According to GGA-PBE, pyrite-type palladium diarsenide has a Poisson's ratio (Hill average) of 0.314, a longitudinal speed of sound in a polycrystal of 4.771 km/s, a transverse speed of sound in a polycrystal of 2.485 km/s and an elastic Debye temperature of 311.9 K.